{"formula": "bare Pd(111) surface", "case": "surface Pd atom (bonded to 9 Pd, and to Cl of the adsorbate; level with the adsorbate-free surface's top heavy atom; one of 3 alike) beside reacted ClF3 (split into Cl (on Pd) and 3 × F (on Pd)), θ = 0.95 nm⁻²", "xc": "r2SCAN on r2SCAN+rVV10 geometries", "remark": "other products may be lower", "Bader charge of Pd (ground state) [e]": 0.11, "Bader charge of Pd (with the core hole, counting its charge) [e]": 0.27, "range of the initial-state Pd 3d5/2 shifts over the like atoms (highest less lowest) [eV]": 0.06}